DFT results

compound, space group, case, theory, remark, surface energy [J/m2]
Sn2SeTe(11-20) surface, R-3m, 6.5 Å thin film, PET-OMAD-S (machine-learned potential), -, 0.54
nickeline (NiAs), -, "(11-20) surface, 7.2 Å thin film", PBE, doubtful: it includes the strain energy of another functional's geometry, 0.88